Compound	Case	Functional	Remark	Result
surface decomposition of MoO2I* to MoOI* + O* on the Si termination of tetragonal-phase MoSi2(112)	-	harmonic transition-state theory on RPBE//rev-vdW-DF2	only an estimate, as no saddle converged	base-10 logarithm of the per-site reverse rate constant in s⁻¹ at 300 °C and unit coverages 6.5
SiO2(0001) (α-quartz) with a surface hydroxyl density of 9.7 nm⁻² in the form of geminal silanols	etch step (*O)2SiF(OH) + HF(g) + H2O(g) → (*O)SiF2(OH) + *OH + H2O(g) (HF breaking the Si-O back bond, with H2O as the proton's relay), 1.44 nm² cell	ωB97M-V//r2SCAN+rVV10 with a CCSD(T) cluster correction	not checked against measurements; a better way to the gas may need less	desorption energy of the product molecule 0.53 eV